First-principles data

Formula  Space group  System  Theory  Result
PtPd4Ni4  I4/mmm  neutral vacant nickel site, supercell size: 27 atoms  PBEsol  density of electronic states g(E) within roughly 0.4 eV on either side of the Fermi level 1.503 states/eV per atom; spin polarization around the Fermi energy -45.00 %; total spin magnetic moment of the cell 12.77 μ_B; highest spin magnetic moment among all atomic sites 0.835 μ_B
Ti3In  Pm-3n  -  PBEsol  density of electronic states g(E) within roughly 0.4 eV on either side of the Fermi level 1.398 states/eV per atom
SrAu3Si2  P-1  aluminum incorporated on the silicon sublattice (6-fold site), 1/8 substitution  BLYP  density of electronic states g(E) within roughly 0.4 eV on either side of the Fermi level 0.362 states/eV per atom
Sc4CoZnGa2  R-3m  neutral antisite cobalt on the zinc sublattice, supercell size: 32 atoms  PBEsol  density of electronic states g(E) within roughly 0.4 eV on either side of the Fermi level 0.579 states/eV per atom; spin polarization around the Fermi energy 2.75 %; total spin magnetic moment of the cell 2.659 μ_B; highest spin magnetic moment among all atomic sites 1.011 μ_B